Calculated properties

paratellurite (tellurium(IV) oxide), cerium replacing tellurium
functional: HSE
remark: this charge state isn't settled
closest cerium–oxygen distance, charge state -3: 2.32 Å
cerium displacement from the lattice site in the -3 charge state: 0.51 Å